Calculated properties

[HISS] O₂Si-back-bonded Si dangling bond near the SiO2/Si(111) interface, 1.4 Å into the amorphous SiO2 from interface 1, total charge 0, reaction: Si• + H2O → Si-OH + H (remark: one path at one site in one model; the bonds that change differ from those named; the released atom ends up bonded, not free; an end point may not be fully relaxed; the path dips below its end; only one step of a longer route, starting from an intermediate; not checked against measurements): E_FS − E(DB⁰) − E(H2O, gas) = -1.04 eV